Calculated properties

compound  system  method  remark  effective coordination number CN_eff for cation plane 7, starting from the termination with the higher vacuum level  effective coordination number CN_eff for cation plane 8, starting from the termination with the higher vacuum level
a free-standing (111) film of 8 cation layers cut from cubic P-43m HfO2  bare, held to its symmetry  r²SCAN+rVV10  not checked against measurements; keeps its phase only while its symmetry is held  7.4  6.6